methylated amorphous SiO2 with 2.8 × 10¹⁴ Si-CH3/cm² and 1.4 × 10¹⁴ OH/cm² (SiOCH model), reaction O-[C3H9Si]* + Ru(acac)2(CO)2 → O-Ru(acac)(CO)2* + [C3H9Si]acac (Ru(acac)2(CO)2 = bis(acetylacetonato)dicarbonylruthenium) at a full inhibitor layer of (dimethylamino)trimethylsilane (bound by SiMe3(NMe2) + H* → SiC3H9* + C2H7N; 0.7 per nm²), 1.45 nm² cell, gas at 10 Pa by transition-state theory on optB88-vdW//r2SCAN+rVV10 (remark: not checked against measurements; one patch of a glass that a learned potential made; the slab may have a lower form; with estimated vibrations) -> log10 of the rate constant from the adsorbed state in s⁻¹ at 250 °C -21.2
isolated neutral P–La diatomic system, lowest electronic state found, spin-unrestricted by scalar-relativistic r2SCAN -> spin-squared expectation value ⟨S²⟩ at 0.6 Å 2.01, spin-squared expectation value ⟨S²⟩ at 0.7 Å 2.01, spin-squared expectation value ⟨S²⟩ at 0.8 Å 2.01, spin-squared expectation value ⟨S²⟩ at 0.9 Å 2.01, spin-squared expectation value ⟨S²⟩ at 1 Å 2.01, spin-squared expectation value ⟨S²⟩ at 1.1 Å 2.01
*SiH4 → *SiH3 + *H on Mo(110) predosed with chlorine to 5.3 atoms nm⁻², 1.12 nm² cell by optB88-vdW//rev-vdW-DF2 (remark: the same calculation in rev-vdW-DF2 missed its lab check on clean surfaces' barriers; the layer rearranges into a higher form than its reference, and a lower one may exist; the clean surface's value is doubtful) -> change in transition-state energy from the clean surface, with both energies relative to the gas 0.88 eV
bare C54-TiSi2(001), C atom (bonded to H and 2 C, and to Ti of the surface) of intact adsorbed MgCp2, coverage 0.64 per nm² by r2SCAN on r2SCAN+rVV10 geometries (remark: the thin slab distorts; the surface is metastable, as it has a lower form; partly dissociated, with a bond stretched by over 18%) -> Bader atomic charge q(C) in the electronic ground state -0.26 e, Bader atomic charge q(C) in the core-hole final state, hole charge counted -1.33 e, extra electrons in the adsorbate's Bader volumes with the core hole relative to the ground state (overestimate of charge transfer) 0.42
(001) silicon with a Si4O5N2 overlayer, Si dangling bond (backed by three Si, a model of the Pb1 centre) near the interface, 1.0 Å into the Si from interface 2, total charge 0, reaction: Si-H + H2O → Si-OH + H2 by r2SCAN+rVV10 (remark: one path at one site in one model; the bonds that change differ from those named; not checked against measurements) -> activation energy of the forward reaction 2.09 eV
amorphous InGaZnO4 generated with a cooling rate of 3 K/ps, O atom (bonded to 1 Ga and 3 Zn at 1.88 to 2.13 Å), defect-free, quenched sample 1 by r2SCAN with semicore states (remark: such values missed their lab check; a learned potential made the glass) -> C_Q(¹⁷O) 2.31 MHz
Pd2Si (P-62m) by rev-vdW-DF2 (remark: counts from a falsely ferromagnetic state of an element) -> ΔfH at T = 298 K within the harmonic approximation -0.671 eV atom⁻¹
gas-phase reaction cyclo[C(CH2CH3)(SiCl3)CHCHCHCH] → EtCp + SiCl3 by optB88-vdW//PBE0-D3(BJ) (remark: not checked against measurements) -> reaction enthalpy at 298 K 269.6 kJ mol⁻¹
dissociation of SiOF(OH) into SiO(OH) and F in the gas phase by B2GP-PLYP-D3(BJ)//ωB97X-D3(BJ) (remark: not checked against measurements) -> bond dissociation energy at 0 K 6.26 eV
the gas-phase dissociative electron attachment e⁻ + GaCl(OiPr) → Ga(OiPr) + Cl⁻ by r2SCAN-D4//ωB97X-D3(BJ) (remark: not checked against measurements) -> thermodynamic threshold energy at 0 K -1.18 eV
pristine am-Al2O3 surface, surface Al atom (bonded to 3 O, and to O of the adsorbate; 0.6 Å below the adsorbate-free surface's top heavy atom) beside reacted H2O (split into OH (on Al) and H (on O)), coverage 0.90 per nm² by HSE06 ΔSCF on r2SCAN+rVV10 geometries (remark: one small patch, and a learned potential made the glass; other products may be lower) -> Al 2p3/2 chemical shift referenced to the substrate's own Al 2p3/2 line 0.16 eV
KCu4S3 (P4/mmm), r2SCAN structure by LAK + Boltzmann transport with a constant mean free path (remark: the same calculation in r2SCAN missed its lab check; so anisotropic that a polycrystal's value can lie far from the mean) -> normal Hall coefficient at 295 K (low field along a, negative for n-type conduction) 11.4 ×10⁻¹⁰ m³/C, low-field ordinary Hall coefficient RH at 295 K for B ∥ c 6.80 ×10⁻¹⁰ m³/C, directionally averaged low-field Hall coefficient R0 at T = 295 K 9.87 ×10⁻¹⁰ m³/C